1. the third intermediate in the aqueous cleavage of the Ge-O bond of GeF3-OGe(OH)3 (a cluster model of GeO2) by H3PO4, 3 further explicit waters, etchant at 1 mol/L, associative path; at this point: adduct: B3LYP-D4/C-PCM length of the Ge–O bond to the leaving group 1.995 Å
2. Cl⁻ production by DEA to gas-phase MoSCl₄ with MoSCl₃ as the neutral fragment: r²SCAN-D4//ωB97X-D3(BJ) (remark: not checked against measurements) E_th (thermochemical, 0 K) -1.16 eV
3. gas-phase dissociation GaH3(SMe2) → GaH2(SMe2) + H: B2GP-PLYP-D3(BJ)//ωB97X-D3(BJ) (remark: not checked against measurements) bond dissociation energy at 0 K 3.43 eV
4. m-HfO₂, bismuth-on-hafnium substitution (Bi(Hf)), total magnetization (μB): 1 for q = 0, 0 for q = -1: DD-r²SCAN (remark: one charge is never the lowest (negative U); such barriers missed their lab check, and real ones can be far lower) ΔE_b for electron capture, q = 0 (classical, from potential energy curves along the configuration coordinate) 2.38 eV
5. NiSi in Pnma, free-standing 0.77 nm thick (100) film, 12 atomic layers, both faces Si-terminated and cut 0.87 Å above the next Ni layer, with 5.4 O atoms/nm² adsorbed in an ordered layer on the top face: r²SCAN DOS at E_F per conductor atom 0.387 states/(eV atom)
6. gaseous SnH3Br, name: bromotrihydridotin: r²SCAN-D4//ωB97X-D3(BJ) (remark: not checked against measurements) VIE 10.20 eV, first adiabatic ionization energy 10.00 eV, adiabatic electron affinity 0.85 eV, vertical detachment energy (VDE) of the anion 2.24 eV
7. CF2 adsorbed on bare Ge(100), with buckled dimers (p(2×2)), coverage 0.78 per nm², intact: HSE06-D3//r²SCAN+rVV10 (remark: the same calculation in r2SCAN+rVV10 missed its lab check) adsorbate binding energy E_b (more negative = stronger binding) -1.69 eV
8. the reaction Ir(EtCp)(chd)* + O* → Ir(EtCp)* + cyclo[CH(O)CHCH2CH2CHCH]* on Ir(211), chd: 1,3-cyclohexadiene: harmonic transition-state theory on rev-vdW-DF2 (remark: this method missed its lab check on barriers; the path may rise further; the barrier may be too low, as DFT didn't follow the whole path; a much lower path may exist; only an estimate, as no saddle converged) log10 of the forward reaction rate per site in s⁻¹ at unit coverages and 200 °C -14.7, log10 of the forward reaction rate per site in s⁻¹ at unit coverages and 300 °C -9.6, log10 of the forward reaction rate per site in s⁻¹ at unit coverages and 400 °C -6.1, common logarithm of the rate constant of the back reaction in s⁻¹ per site, at 300 °C and unit coverages -8.4